Computed values

| Formula | Space group | Theory | Magnetization M [μB/atom] |
|---|---|---|---|
| orthorhombic SnNi₂Mg₂ | #71 | DFT-r2SCAN | 0.0 |
| rhombohedral MoHf₃C₄ | #166 | DFT-r2SCAN | 0.0 |
| orthorhombic CuCa₄ | #63 | DFT-PBEsol | 0.0 |
| orthorhombic Mo₂Si | #70 | DFT-r2SCAN | 0.0 |
| hexagonal CoSc₆Sb₂ | #189 | DFT-r2SCAN | 0.4 |
| rhombohedral ordered Bi₂Te₁.₅S₁.₅ | #160 | r²SCAN+rVV10 | 0.0 |
| orthorhombic Ti₄O | #47 | DFT-r2SCAN | 0.0 |
| YRu2Al10 | Cmcm | DFT-r2SCAN | 0.0 |